1. bare W(110) surface relative to amorphous HfO2 with 6.7 OH nm⁻², initial uptake of tetrakis(dimethylamido)hafnium after the inhibitor 1,3-dimethylimidazol-2-ylidene (100 Pa; a full layer wherever it stays), precursor at 10 Pa: transition-state theory on rev-vdW-DF2//r2SCAN+rVV10 (no better than guessing on published processes) (remark: this method missed its lab check on sticking probabilities; first steps on ideal surfaces, not a film's selectivity; one patch of a glass that a learned potential made; this approach missed its lab check on selectivity; uptake on W(110) is rough) log10 of the uptake rate ratio of W(110) to HfO2 at 150 °C -22.6, log10 of the uptake rate ratio of W(110) to HfO2 at 250 °C -20.3, log10 of the uptake rate ratio of W(110) to HfO2 at 350 °C -18.6